Within DFT (PBEsol), ordered In0.25Al0.25Ga0.5As (Amm2) is found to have an energy of mixing ΔE_mix (reference states: InAl3As4 and InGa3As4, both in space group Amm2) of 2.855 meV atom⁻¹.